First-principles data

[DFT-r2SCAN] monoclinic zirconium(IV) oxide in No. 14, Ti_{Zr}-Y_{Zr}: transition level above valence band (0/-1) = 0.11 eV, transition level above valence band (-1/-2) = 3.62 eV
[r2SCAN with HSE06 band edges] Ba5Ta4O15 in P-3m1, Mo on Ta's site, site 2c at 0 0 0.31: transition level above valence band (+1/0) = 3.54 eV, transition level below conduction band (+1/0) = 0.98 eV, transition level above valence band (0/-1) = 4.14 eV, transition level below conduction band (0/-1) = 0.39 eV